{"compound": "Ti₃VCN₃(112̄0)", "space_group": "No. 160", "system": "t_film = 4.4 Å", "method": "r²SCAN", "work function [eV]": 3.48}
{"compound": "InSnSe3", "space_group": "P-1", "system": "(001) surface, 14.4 Å film", "method": "r²SCAN", "work function [eV]": 5.27}
{"compound": "Co₃Pt₅(1 1 0)", "space_group": "No. 123", "system": "t_film = 7.6 Å", "method": "r²SCAN", "work function [eV]": 5.20}
{"compound": "VTlF₂", "system": "slab model of the (112̄0) surface, thickness ≈ 10 Å, indices referred to the ordered cell, Al substituted for the outermost Tl", "method": "GGA-PBEsol", "work function [eV]": 3.33}
{"compound": "V₄W₃Mn(1 1 0)", "space_group": "No. 123", "system": "t_film = 8.5 Å", "method": "r²SCAN", "work function [eV]": 4.81}
{"compound": "Hf₂VSe₃Te₃", "space_group": "No. 8", "system": "2D sheet, thickness of 2 layers", "method": "r2SCAN+D3(BJ)", "remark": "doubtful", "work function [eV]": 5.48}
{"compound": "3R-CaGe2", "space_group": "R-3m", "system": "(11-20) surface, 9.9 Å film", "method": "GGA-PBEsol", "work function [eV]": 3.69}
{"compound": "WPd₅Cu₄(1 1 0)", "space_group": "No. 123", "system": "t_film = 5.9 Å", "method": "HISS", "work function [eV]": 4.82}